DFT results

4H-SiC(000-1) slab whose top-layer C atoms are each capped with a single H, etch step (*Si)CH3 + *Si-H → *Si-*Si + CH4(g) (CH4 leaving, with a neighbour's H; once the site has reacted with 2 H2), in-plane cell area of 0.98 nm²
functional: rev-vdW-DF2//r2SCAN+rVV10
remark: r2SCAN+rVV10 missed its lab check on barriers; on the hexagonally stacked one of this polytype's two terraces
Ea: 1.22 eV

beta-Ga2O3 [C2/m], interstitial Fe, charge +3, 5 unpaired electrons, no free-carrier scattering, 1e20 defects/cm³
functional: r2SCAN + T-matrix and Boltzmann transport
remark: this method missed its lab check on dopants that give free carriers; the defect's scattering is probably a little low; leaves out scattering by the defect's spin or reorientation
average rate of phonon scattering by defects at 1.5 THz: 21 ns⁻¹
average rate of phonon scattering by defects at 2 THz: 160 ns⁻¹
average rate of phonon scattering by defects at 3 THz: 230 ns⁻¹
average rate of phonon scattering by defects at 4 THz: 170 ns⁻¹
average rate of phonon scattering by defects at 6 THz: 180 ns⁻¹

Al3Pd2 [No. 164], suspended 0.58 nm diameter [2-1-10]-oriented nanowire, 7 atoms per unit cell, composition Al4Pd3
functional: RPBE on rescaled r2SCAN geometries
remark: this method missed its lab check on elements' work functions
WF: 4.16 eV

layered hexagonal (held flat) GaN with In on 16.7% of the cation sites, clamped to the wurtzite phase's (0001) plane at -1% biaxial strain, one quasi-random Ga40In8N48 cell
functional: r²SCAN
remark: not checked against measurements
a-axis length: 3.212 Å
c-axis lattice parameter: 5.438 Å